Q: What does the bands' velocities (r2SCAN, with PBEsol's spin-orbit correction) give for BeHfSi (P6₃/mmc) (spin-orbit: if heavy)?
A: The plasma energy in r2SCAN, with any correction for spin-orbit coupling is 2.02 eV.

Task: estimate the the bands' velocities (r2SCAN, with PBEsol's spin-orbit correction) result for Pt₂PdZr (Cmcm) (spin-orbit: if heavy).
Answer: plasma energy in r2SCAN, with any correction for spin-orbit coupling 2.52 eV

Task: estimate the the bands' velocities (r2SCAN, with PBEsol's spin-orbit correction) result for Au₂Pd₇Y₃ (Cmmm) (spin-orbit: if heavy).
Answer: plasma energy in r2SCAN, with any correction for spin-orbit coupling 3.49 eV

Task: estimate the the bands' velocities (r2SCAN, with PBEsol's spin-orbit correction) result for Lu3SnSe2 (Immm) (spin-orbit: if heavy).
Answer: plasma energy in r2SCAN, with any correction for spin-orbit coupling 4.02 eV

Task: estimate the the bands' velocities (r2SCAN, with PBEsol's spin-orbit correction) result for TcMoTaHf (F4̄3m) (spin-orbit: if heavy).
Answer: plasma energy in r2SCAN, with any correction for spin-orbit coupling 7.29 eV

Q: What does the bands' velocities (r2SCAN, with PBEsol's spin-orbit correction) give for IrSi2 (Fm-3m)?
A: The plasma energy in r2SCAN, with any correction for spin-orbit coupling is 6.25 eV.

Q: What does the bands' velocities (r2SCAN, with PBEsol's spin-orbit correction) give for Hf₃B₄N (R3̄m) (spin-orbit: if heavy)?
A: The plasma energy in r2SCAN, with any correction for spin-orbit coupling is 5.12 eV.

Task: estimate the the bands' velocities (r2SCAN, with PBEsol's spin-orbit correction) result for W₇Nb (P4/mmm).
Answer: plasma energy in r2SCAN, with any correction for spin-orbit coupling 5.78 eV

Q: What does the bands' velocities (r2SCAN, with PBEsol's spin-orbit correction) give for Mo₄P₃Te₂ (R3̄m)?
A: The plasma energy in r2SCAN, with any correction for spin-orbit coupling is 3.00 eV.

Q: What does the bands' velocities (r2SCAN, with PBEsol's spin-orbit correction) give for GaZn₄Pt₅ (Pmmm) (spin-orbit: if heavy)?
A: The plasma energy in r2SCAN, with any correction for spin-orbit coupling is 6.68 eV.

Task: estimate the the bands' velocities (r2SCAN, with PBEsol's spin-orbit correction) result for In₂SbTe (R3̄m) (spin-orbit: if heavy).
Answer: plasma energy in r2SCAN, with any correction for spin-orbit coupling 5.46 eV

Task: estimate the the bands' velocities (r2SCAN, with PBEsol's spin-orbit correction) result for ScHf2B2N2 (R-3m) (spin-orbit: if heavy).
Answer: plasma energy in r2SCAN, with any correction for spin-orbit coupling 5.03 eV